Computed values

Compound & Case & Method & ΔE_pot(t = 10.28 fs) [eV] & ΔE_pot(t = 22.79 fs) [eV] & ΔE_pot(t = 38.19 fs) [eV] & ΔE_pot(t = 55.79 fs) [eV] & ΔE_pot(t = 79.99 fs) [eV] & ΔE_pot(t = 108.59 fs) [eV] \\
\hline
H/Si(100)-(2×1) (1 H per dimer atom) + HCl (1.7 nm⁻²) & recoil ejection of Cl from the surface, kick along the outward normal to the Cl atom, which has 1 Cl-Si bond to the surface and is outermost, 1.18 nm² cell at 0 K, one trajectory after a recoil of 4.899 eV & r2SCAN molecular dynamics & 0.91 & 2.08 & 3.09 & 3.75 & 4.02 & 4.08 \\